Task: estimate the HSE03 result for the (110) surface plane of tetragonal CdMg2N2 [I4/mmm, tetragonal] (slab thickness = 6.6 Å) (remark: doubtful: this k-mesh is coarse for a metal).
Answer: electron affinity χ 3.42 eV

Q: What does HSE give for Se substituting for S (next to 1 Sb) in a sheet of SbS2 (1 in 20) (remark: doubtful: the cells may differ in a second way, such as a distortion that only some of them made, so their differences needn't come from the stated change)?
A: The electron affinity χ is 3.07 eV.